Within DFT-r2SCAN, LaP5 [P21/m] is found to have a Pugh ratio (K/G) of 1.52, a longitudinal wave speed cL of 4.47 km s⁻¹, a vt of 2.65 km s⁻¹, an average sound speed v_avg of 2.93 km s⁻¹, a Debye temperature (ΘD) of 312 K and a κ_min of 0.69 W m-1 K-1.